First-principles data

Calculations on the band of the antisymmetric Zn-F stretch of F bonded to two Zn (mixed with the antisymmetric Zn-O stretch of O bonded to four Zn; antisymmetric Zn-F stretch of F bonded to three Zn; 9 modes per cell) on fluorinated wurtzite ZnO(10-10), with 11.9 F per nm² (1.3 nm² supercell) with DFT (PBEsol) yield a d_avg of the bonds involved in the stretching mode of 1.936 Å.
With rev-vdW-DF2, we obtain for substitutional Pd on the Mo site in freestanding 2H-MoSe2 monolayer (remark: such values missed their lab check) an ε(+1/0) − E_v of 0.11 eV and an E_c − ε(0/-1) of 0.43 eV.
With r2SCAN+rVV10, we obtain for one Pd atom adsorbed on a monolayer of h-BN (remark: this method missed its lab check on barriers) a ΔE_hop, easy direction of 0.202 eV.
With non-spin-polarized r2SCAN+rVV10//rev-vdW-DF2, we obtain for SiCl3I* → SiCl3* + I* on NiSi(010) (remark: the same calculation in rev-vdW-DF2 missed its lab check; these minima needn't be the lowest) an E_a (forward, from the last local minimum before the TS) of 0.317 eV and a reverse barrier from the local minimum just after the transition state of 1.826 eV.
With RPBE//r2SCAN+rVV10, we obtain for the etch step *RuO2 + *Cl → RuO2Cl(g) (the Ru is an adatom, and takes Cl from the terrace) on Ru(10-10) with 6.5×10¹⁴ cm⁻² Cl adsorbed on the terrace (surface unit cell of 0.92 nm²) (remark: not checked against measurements; its electronic state is in doubt; r2SCAN+rVV10's magnetism here may be an artefact) an energy of reaction to the adsorbed products, desorption energy not included of -0.19 eV.
Calculations on the second intermediate in the aqueous cleavage of the B-O bond of B(OH)2-OSi(OH)3 (a cluster model of borosilicate glass) by acid hydrolysis with H3O⁺ (6 further explicit waters, etchant at 1 mol/L, associative path; at this point: adduct) with ωB97M-V/SMD//B3LYP-D4 yield a B–O(leaving group) Wiberg bond index of 0.59, an IAO charge on the central B atom of 0.91 e and a leaving-oxygen IAO charge of -0.76 e.
Calculations on the third transition state in the aqueous cleavage of the Ge-N bond of GeF3-NH2 (a cluster model of the oxidised surface of a nitride of Ge) by acid hydrolysis with H3O⁺ (3 further explicit waters, etchant at 1 mol/L, associative path; at this point: Ge-O forms) with B3LYP-D4/C-PCM yield a Ge-N bond distance (bond to the leaving group) of 1.942 Å, an imaginary frequency magnitude of 108 cm⁻¹, a Ge-O distance (forming bond) of 3.078 Å and a forming bond–leaving group bond angle of 62 deg.
Calculations on the reaction Ti(CH3CH(CH3)O)4(g) + 3 [Al(CH3)2Cl]2(g) → Al3Ti(s) + 3 Al(CH3)Cl2(g) + 4 CH3CHCH2(g) + 5/3 CH3CCH(g) + 4 CO(g) + 73/6 H2(g) with rev-vdW-DF2 (remark: this method missed its lab check, putting depositions too far uphill) yield a ΔE_elec of reaction of 22.92 eV, a Gibbs reaction energy at 200 °C, all gases at 1 bar each of 6.60 eV, a Gibbs reaction energy at 300 °C, all gases at 1 bar each of 3.81 eV and a Gibbs reaction energy at 400 °C, all gases at 1 bar each of 1.02 eV.